Calculated properties

- beta-Ga2O3 (C2/m), N on O's site, threefold (two tetrahedral Ga neighbors) O site, charge -1: r2SCAN + T-matrix (remark: not checked against measurements; the defect's scattering is probably a little low; a charged defect's resonance can depend on the cell's size) lowest resonant phonon-scattering frequency (sharp or broad, from the scattering phase shifts) 5.4 THz
- sphalerite-structure GaN:(Be,Hf) with 16.7 at.% Be and 16.7 at.% Hf relative to all cations, 0 GPa, Ga32Be8Hf8N48 quasirandom supercell, single configuration: r2SCAN+rVV10 volume per cation site 22.54 Å³
- amorphous 2:1:3 indium-gallium-zinc oxide, O atom (bonded to 2 Ga and 1 Zn at 1.84 to 1.98 Å), melt-quench model no. 3, without defects: r2SCAN with semicore states (remark: such values missed their lab check; a learned potential made the glass) quadrupole coupling C_Q of ¹⁷O 4.88 MHz
- tungsten carbide (P-6m2), Sc-for-W substitution, chemical potentials bounded by the elemental phases or spontaneous vacancy formation, competing compounds not considered: optB86b-vdW on r2SCAN geometries (remark: not checked against measurements; may not be converged with the cell's size) solution energy (W-rich, Sc from bulk Sc) 1.58 eV, solution energy (C-rich, Sc from bulk Sc) 1.09 eV
- the aqueous cleavage of the Al-Sb bond of Al(OH)2(H2O)-SbH2 (a cluster model of AlSb) by HCl, 3 further explicit waters, etchant at 1 mol/L, its parts already together, a path on which the metal first binds the new group: B3LYP-D4/C-PCM (remark: this method missed its lab check; the metal has fewer neighbors than in many solids, so may react far more easily than its film; the metal may hold too few waters; ωB97M-V's barriers on metals are below measured ones) Gibbs energy rise at 25 °C (between the two points that set ωB97M-V's barrier) 37.9 kJ/mol
- GaN(0001) with OH on three of every four top Ga atoms and H2O on the fourth, with adsorbed F2, coverage 0.95 per nm², reacted: split into 2 × F (on Ga), 1 F-F bond opened: HSE06-D3//r2SCAN+rVV10 (remark: not checked against measurements; the slab has an unscreened polarization field; the surface is metastable, as it has a lower form; other products may be lower) reactive adsorption energy from the gas (negative if exothermic) -2.80 eV
- Si(001)/Si2N2O interface, Si dangling bond (backed by three Si, a centre of the Pb family) with N in place of the Si near the interface, depth in Si = 0.9 Å, relative to interface 1: DFT (r2SCAN) (remark: one site in one model; one charge is only metastable; a nearby site is lower; a lower state of another sort isn't counted; the same calculation in HSE06 missed its lab check) transition level above valence band of Si (+1/0) -0.40 eV
- tungsten trioxide (P21/c), Pt at an interstitial site: DD-RSH-CAM (remark: a lower state may be missing; the carriers may be the host's own; a charge may not be stable; this method missed its lab check on levels) zero phonon line (electron capture at charge +5) 2.64 eV, relaxation energy (electron capture at charge +5) 1.18 eV, mean phonon energy (electron capture at charge +5) 47 meV, classical barrier to nonradiative capture (electron capture at charge +5) 0.45 eV, emission peak if radiative (electron capture at charge +5) 1.46 eV, emission width at 300 K (electron capture at charge +5) 0.65 eV
- Mo/Si-terminated tetragonal MoSi2(110) surface with one top-plane Si atom replaced by Sn, Sn displaced from the lattice site after relaxation: rev-vdW-DF2 (remark: this method missed its lab check on pure metals) substitution energy (Sn taken from solid α-Sn, Si returned to solid Si) 0.10 eV, segregation energy (from the like site 4.5 Å deep, negative if this site is favored) -1.88 eV
- dissociation of adsorbed SiBrN(CH3)2 into adsorbed N(CH3)2 and SiBr on the Si-terminated Mo5Si3(110) surface: harmonic transition-state theory on RPBE//rev-vdW-DF2 log10 of the forward rate constant in s⁻¹ (200 °C) 1.7, log10 of the forward rate constant in s⁻¹ (300 °C) 3.4, log10 of the forward rate constant in s⁻¹ (400 °C) 4.7, log10 of the backward rate constant in s⁻¹ (300 °C, per site at unit coverages) 2.7
- excess Rh atom in non-crystalline TiO2, charge state q = +3, arithmetic mean over cells: DFT (r2SCAN) (remark: a learned potential made the glass) Bader charge of Rh (at the start of migration) 1.40 e, net spin moment (at the start of migration) 0.0 μB, distance from Rh to its nearest atom (at the start of migration) 1.97 Å, strain energy of the glass (at the start of migration) 3.58 eV
- hydroxylated α-Al2O3(0001), with 15.3 bridging OH per nm², reaction O-H* + Y(MeCp)3 → O-Y(MeCp)2* + MeCpH (first ligand exchange), computational cell spanning 1.37 nm^2: r2SCAN+rVV10 (remark: this method missed its lab check on barriers) activation barrier (from the adsorbed state) 1.35 eV, transition-state energy (relative to the separated reactants) 0.31 eV, reverse barrier (from the adsorbed products) 0.84 eV, overall barrier (largest rise from any state to a later one, desorption included) 1.35 eV